HfC (Fm-3m), dissolved Mo, rich limits set by the pure elements or spontaneous vacancies, ignoring other compounds
functional: RPBE on r2SCAN geometries
remark: the same calculation in r2SCAN missed its lab check; this route is in doubt
Q (V_Hf mechanism, equilibrium, Hf-rich, from the most stable site): 12.01 eV
activation energy for Hf-vacancy-mediated diffusion at equilibrium under C-rich conditions, referenced to the most stable site: 10.89 eV